DFT results

With r2SCAN, we obtain for In2(CN2)3 (C2/m) an ε_s of 8.9.

Calculations on Li4(CN2)F2 (R-3m) with HSE06 yield an ε_s of 6.6.

Calculations on Cs₂Na₃C₂N₇ (Cm) with r2SCAN yield an ε_s of 7.0.

With r²SCAN+rVV10, we obtain for germanium(II) iodide (GeI₂) (Pnma) an ε_s of 30.4.

With r2SCAN, we obtain for ZnCdMgP₂ (P3m1) an ε_s of 19.3.

With r2SCAN, we obtain for NaKSO₄ (P3) an ε_s of 6.7.

Calculations on Ti₂DyLiO₆ (Pmn2₁) with r2SCAN yield an ε_s of 44.0.

With r²SCAN+rVV10, we obtain for Sr₂AsI (R3̄m) an ε_s of 10.3.

Calculations on CsXeF7 (P213) with r2SCAN yield an ε_s of 6.6.

Calculations on MgKBO₃ (P2₁3) with r2SCAN yield an ε_s of 5.9.

With r2SCAN, we obtain for Cs₂PoSeS (C2/m) an ε_s of 78.2.

With r2SCAN, we obtain for MoTi₃Y₂O₁₂ (P1̄) an ε_s of 54.0.

Calculations on Tl2C2O4 (P21/c) with r²SCAN+rVV10 yield an ε_s of 12.9.

With r2SCAN, we obtain for La2(SO4)3 (C2/c) an ε_s of 8.6.

With r2SCAN, we obtain for CoAlV2O8 (Cm) an ε_s of 18.2.

With r²SCAN+rVV10, we obtain for LiBTe₂ (I4̄2d) an ε_s of 8.6.